Calculations on H2 adsorbed on amorphous HfO2 with 6.7 OH per nm², carrying the product of O-H* + Ru(PhEt)(Et-chd) → O-Ru(PhEt)(Et-chd·H)* (1.19 nm² cell) with rev-vdW-DF2//r²SCAN+rVV10 (remark: not checked against measurements; one patch of a glass that a learned potential made; the precursor's own reaction is doubtful) yield a molecular adsorption energy (negative if bound) of -0.15 eV.